Calculated properties

crystal; system; functional; remark; result
4L-WSe2 with an AbA–BcB–CaC–AbA stacking sequence; sites lettered from the bottom, anions in capitals, doped by two symmetric gates, carriers at 300 K, atoms held fixed; r2SCAN+rVV10; not checked against measurements; "share of the carriers on layer 1 from the bottom with 0.3×10¹³ electrons per cm² 0.29; share of the carriers on layer 2 from the bottom with 0.3×10¹³ electrons per cm² 0.40; share of the carriers on layer 3 from the bottom with 0.3×10¹³ electrons per cm² 0.24; share of the carriers on layer 4 from the bottom with 0.3×10¹³ electrons per cm² 0.07; share of the carriers on layer 1 from the bottom with 1×10¹³ electrons per cm² 0.29; share of the carriers on layer 2 from the bottom with 1×10¹³ electrons per cm² 0.36"
α-In2Se3-structured bilayer In2S3 with cation coordination 4-6-6-4 and site sequence AbBcA BaCcB from bottom to top; sites lettered from the bottom, anions in capitals, doped by two symmetric gates, carriers at 300 K, atoms held fixed; rev-vdW-DF2; not checked against measurements; "share of the carriers on layer 1 from the bottom with 0.3×10¹³ electrons per cm² 0.50; share of the carriers on layer 2 from the bottom with 0.3×10¹³ electrons per cm² 0.50; share of the carriers on layer 1 from the bottom with 1×10¹³ electrons per cm² 0.50; share of the carriers on layer 2 from the bottom with 1×10¹³ electrons per cm² 0.50; share of the carriers on layer 1 from the bottom with 3×10¹³ electrons per cm² 0.50; share of the carriers on layer 2 from the bottom with 3×10¹³ electrons per cm² 0.50"
bilayer SnS2 (antiparallel, AbC AcB stacking); sites lettered from the bottom, anions in capitals, doped by two symmetric gates, carriers at 300 K, atoms held fixed; rev-vdW-DF2 with spin-orbit coupling; not checked against measurements; "share of the carriers on layer 1 from the bottom with 0.3×10¹³ electrons per cm² 0.37; share of the carriers on layer 2 from the bottom with 0.3×10¹³ electrons per cm² 0.63; share of the carriers on layer 1 from the bottom with 1×10¹³ electrons per cm² 0.39; share of the carriers on layer 2 from the bottom with 1×10¹³ electrons per cm² 0.61; share of the carriers on layer 1 from the bottom with 3×10¹³ electrons per cm² 0.43; share of the carriers on layer 2 from the bottom with 3×10¹³ electrons per cm² 0.57"
bilayer van der Waals heterostructure of WS2 on MoS2 with parallel alignment and AbA BcB stacking order; sites lettered from the bottom, anions in capitals, strained to a common lattice, doped by two symmetric gates, carriers at 300 K, atoms held fixed; rev-vdW-DF2; not checked against measurements; "share of the carriers on layer 1 from the bottom with 0.3×10¹³ electrons per cm² 0.97; share of the carriers on layer 2 from the bottom with 0.3×10¹³ electrons per cm² 0.03; share of the carriers on layer 1 from the bottom with 1×10¹³ electrons per cm² 0.94; share of the carriers on layer 2 from the bottom with 1×10¹³ electrons per cm² 0.06; share of the carriers on layer 1 from the bottom with 3×10¹³ electrons per cm² 0.83; share of the carriers on layer 2 from the bottom with 3×10¹³ electrons per cm² 0.17"
R-stacked bilayer of trigonal prismatic MoSe2 with the top-layer anions directly above the bottom-layer metal atoms; sites lettered from the bottom, anions in capitals, doped by two symmetric gates, carriers at 300 K, atoms held fixed; rev-vdW-DF2; not checked against measurements; "share of the carriers on layer 1 from the bottom with 0.3×10¹³ electrons per cm² 0.58; share of the carriers on layer 2 from the bottom with 0.3×10¹³ electrons per cm² 0.42; share of the carriers on layer 1 from the bottom with 1×10¹³ electrons per cm² 0.58; share of the carriers on layer 2 from the bottom with 1×10¹³ electrons per cm² 0.42; share of the carriers on layer 1 from the bottom with 3×10¹³ electrons per cm² 0.56; share of the carriers on layer 2 from the bottom with 3×10¹³ electrons per cm² 0.44"